When the monoclinic Al2Ca3Ga4 (010) surface in C2/m, No. 12 (8.8-Å-thick slab) is calculated with HSEsol, the density of states within about 0.2 eV of the Fermi level is 0.454 states/eV per atom. When the tetragonal Co3MoTi4 (110) surface in P4/mmm, No. 123 (8.5-Å-thick slab) is calculated with DFT-HSE06, the density of states within about 0.2 eV of the Fermi level is 0.445 states/eV per atom.